{"compound": "CH4 adsorbed on Al-terminated NiAl(100)", "method": "RPBE//rev-vdW-DF2", "remark": "the same calculation in rev-vdW-DF2 missed its lab check", "energy of adsorption (negative = exothermic) [eV]": 0.04}
{"compound": "Si3H8 on Co/Si-terminated CoSi(100) + 1.3 iPr-amd/nm² precoverage", "system": "1.56 nm² cell, iPr-amd: N,N'-diisopropylacetamidinate", "method": "rev-vdW-DF2", "remark": "this method missed its lab check on clean surfaces; an adsorbate has partly split; an adsorbed state may be short-lived; it may split as it lands", "energy of adsorption (negative = exothermic) [eV]": -3.19}
{"compound": "AsH3 on amorphous Al2O3 bearing 7.2 nm⁻² F", "system": "coverage 0.90 per nm², intact", "method": "HSE06-D3//r2SCAN+rVV10", "remark": "not checked against measurements; one small patch, and a learned potential made the glass; the surface is metastable, as it has a lower form", "adsorption energy, defined as E(adsorbate/surface) − E(surface) − E(free adsorbate) [eV]": -0.82}
{"compound": "SiHMe3 adsorbed on hydroxylated β-Ga2O3(010), with 5.8 terminal OH and 5.8 bridging OH per nm²", "system": "coverage 0.73 per nm², intact", "method": "ωB97M-V//r2SCAN+rVV10", "remark": "not checked against measurements", "adsorption energy, defined as E(adsorbate/surface) − E(surface) − E(free adsorbate) [eV]": -0.63}
{"compound": "Si2Cl6 adsorbed on Ni-terminated δ-Ni2Si(100) (axes b < a < c) precovered with 1.9 CH2CHCH2 per nm²", "system": "1.05 nm² cell", "method": "optB88-vdW//rev-vdW-DF2", "remark": "the same calculation in rev-vdW-DF2 missed its lab check on clean surfaces", "energy of adsorption (negative = exothermic) [eV]": -1.17, "adsorption energy penalty vs. the clean surface (positive = weaker binding) [eV]": 0.02}
{"compound": "Mo(PF3)6 adsorbed on the I-precovered (3.6 nm⁻²), Si-terminated (112) surface of tetragonal MoSi2", "system": "1.65 nm² cell", "method": "RPBE//rev-vdW-DF2", "remark": "the same calculation in rev-vdW-DF2 missed its lab check on clean surfaces", "energy of adsorption (negative = exothermic) [eV]": 0.36, "adsorption energy penalty vs. the clean surface (positive = weaker binding) [eV]": 0.02}
{"compound": "O3/GaSb(110), clean surface", "system": "coverage 0.63 per nm², intact", "method": "RPBE-D3//r2SCAN+rVV10", "remark": "the same calculation in r2SCAN+rVV10 missed its lab check; at best metastable, as a reacted form is lower in r2SCAN+rVV10; a bond of the surface opens", "adsorption energy, defined as E(adsorbate/surface) − E(surface) − E(free adsorbate) [eV]": -1.95}
{"compound": "SiH2Cl2/Si(100)-(2×1)-Br (one Br bonded to each dimer atom)", "system": "coverage 0.85 per nm², intact", "method": "rev-vdW-DF2//r2SCAN+rVV10", "remark": "not checked against measurements", "adsorption energy, defined as E(adsorbate/surface) − E(surface) − E(free adsorbate) [eV]": -0.24}
{"compound": "dicobalt hexacarbonyl tert-butylacetylene adsorbed on bare rutile TiO2(110)", "system": "coverage 0.65 per nm², intact", "method": "ωB97M-V//r2SCAN+rVV10", "remark": "not checked against measurements; depends on the slab's thickness", "adsorption energy, defined as E(adsorbate/surface) − E(surface) − E(free adsorbate) [eV]": -1.36}
{"compound": "CF2 adsorbed on clean zinc-blende ZnS(110)", "system": "coverage 0.82 per nm², intact", "method": "ωB97M-V//r2SCAN+rVV10", "remark": "the same calculation in r2SCAN+rVV10 missed its lab check; a bond of the surface opens", "adsorption energy, defined as E(adsorbate/surface) − E(surface) − E(free adsorbate) [eV]": -0.72}
{"compound": "MoCl3 adsorbed on Si-terminated Mo3Si(110) precovered with 17.7 Si per nm²", "system": "1.35 nm² cell", "method": "optB88-vdW//rev-vdW-DF2", "remark": "the same calculation in rev-vdW-DF2 missed its lab check on clean surfaces; the surface itself rearranges; an adsorbed state may be short-lived; the search may have missed a lower arrangement of the layer", "energy of adsorption (negative = exothermic) [eV]": -3.67, "adsorption energy penalty vs. the clean surface (positive = weaker binding) [eV]": 0.42}
{"compound": "CH3 on Cl-precovered Rh(211) (5.6 Cl/nm²)", "system": "1.07 nm² cell", "method": "rev-vdW-DF2", "remark": "this method missed its lab check on clean surfaces", "energy of adsorption (negative = exothermic) [eV]": -1.91, "adsorption energy penalty vs. the clean surface (positive = weaker binding) [eV]": 0.51}